DFT results

BeCdSi₂P₄ (I-4)
functional: DFT (r2SCAN)
clamped-ion dielectric permittivity ε(∞): 9.38
phonon contribution to the static permittivity: 1.81
refractive index (RI): 3.06
optical anisotropy Δn: 0.035
below-gap reflectance: 0.258
electronic polarizability volume: 26.6 Å³ per formula unit

Ag₂CrF₆ (P-1)
functional: r2SCAN+U
cell volume per atom: 13 Å3/atom

TmPO4 (I41/amd), electrons
functional: r2SCAN + spin-orbit coupling
thermopower at 900 K for a doping level of 1e+18 cm⁻³: -794 μV/K
thermopower at 900 K for a doping level of 1e+19 cm⁻³: -596 μV/K
thermopower at 900 K for a doping level of 1e+20 cm⁻³: -400 μV/K
thermopower at 900 K for a doping level of 1e+21 cm⁻³: -213 μV/K

CdZnS₂ (Pna2₁)
functional: DFT (r2SCAN)
c_V(298 K): 0.378 J/g·K

Y₂MnSe₄ (Fd-3m)
functional: r2SCAN+rVV10 and PBEsol+U
low-frequency dielectric constant: 14

Ba₄NiO₆ (R-3c)
functional: r2SCAN+U
Ni–O nearest-neighbor distance: 1.97 Å
Ba–O nearest-neighbor distance: 2.60 Å

orthorhombic LaTaO₄
functional: DFT (r2SCAN)
remark: signs depend on the cell's orientation
piezoelectric constant d15: 4.9 pC/N
piezoelectric constant d24: 20.4 pC/N
piezoelectric constant d31: 6.5 pC/N
piezoelectric constant d32: 4.4 pC/N
piezoelectric constant d33: -15.4 pC/N

Zr₅Ga₃O (P6₃/mcm)
functional: DFT (r2SCAN)
ω_p: 2.4 eV
Fermi velocity v_F (rms): 0.25 ×10⁶ m/s
electron–phonon coupling-weighted log-average phonon energy ħω_log: 13 meV
coupling-weighted RMS phonon energy: 17 meV
EPC constant λ × second moment of the phonon energy ⟨ω²⟩: 250 meV²
phonon energy at which the cumulative electron-phonon coupling λ(ω) reaches half its total: 13 meV